{"formula": "rhombohedral Co3 Pd14 Rb2", "sg": "R3̄m", "xc": "the learned potential PET-OMATPES", "energy above the crystal of the most stable alternative structure found, with both relaxed and evaluated by a machine-learned potential [meV/atom]": 60}
{"formula": "ZrMnAl2", "sg": "P4/mmm", "xc": "r²SCAN", "E_f [eV/atom]": -0.37}
{"formula": "Li5Zn2P3", "sg": "P3m1", "xc": "LAK", "calculated electronic band gap [eV]": 2.10}
{"formula": "rhombohedral Li1 O6 Ta1 Te1", "sg": "R3", "xc": "HSE", "calculated electronic band gap [eV]": 4.30}
{"formula": "monoclinic H1 O2 V1", "sg": "Pc", "xc": "r²SCANh", "net spin moment [μ_B/atom]": 0.00}
{"formula": "Cs4CrSiP4", "sg": "C2/m", "xc": "r²SCAN+rVV10", "average volume per atom [A^3/atom]": 32.3}
{"formula": "triclinic Ga2 Mn5 Ni1 O12", "sg": "P1̄", "xc": "r²SCAN", "density [g cm⁻³]": 5.73, "atomisation energy per atom [eV/atom]": 4.86}
{"formula": "rhombohedral Cu1 Lu2 S4 Tl1", "sg": "R3m", "xc": "r²SCAN+rVV10", "average volume per atom [A^3/atom]": 21.8}